Calculated properties

harmonic transition-state theory on RPBE//rev-vdW-DF2 run on the reaction cyclo[CH2CH2CH2CHCH]* → cyclo[CH2CH2CHCHCH]* + H* on Mo(321) finished: log10 k_fwd (s⁻¹) at 200 °C = 5.6, log10 k_fwd (s⁻¹) at 300 °C = 6.7, log10 k_fwd (s⁻¹) at 400 °C = 7.5, log10 of the reverse reaction rate per site in s⁻¹ at unit coverages and 300 °C = 0.9, log10 of the reactive sticking coefficient at 300 °C = -3.5